Calculated properties

crystal & system & functional & length of the Si–Si bond to the leaving group [angstrom] & absolute value of the imaginary frequency [cm^-1] & silicon–oxygen separation along the forming bond [angstrom] & angle between the incoming and leaving groups at the reaction center [degrees] \\
\hline
first transition state in the aqueous cleavage of the Si-Si bond of SiH(SiH3)(OH)-SiH3 (a cluster model of silicon) by OH⁻ with N(CH3)4⁺ & 3 further explicit waters, etchant at 1 mol/L, its parts already together, associative path; at this point: Si-O forms and H transfer & B3LYP-D4/C-PCM & 2.349 & 377 & 2.666 & 76 \\